First-principles data

## surface-hydroxylated m-HfO2(001) (7.6 OH_br/nm²), surface Hf atom (bonded to 6 O, and to O of the adsorbate; 1.0 Å below the adsorbate-free surface's top heavy atom) beside reacted acetylacetone (enol) (split into C5H7O2 (on Hf) and H (on O)), coverage 0.95 per nm²
r²SCAN+rVV10 results
remark: other products may be lower
shortest Hf-O bond distance: 2.05 Å
longest Hf–O bond: 2.28 Å
Hf–O(ads) bond length: 2.11 Å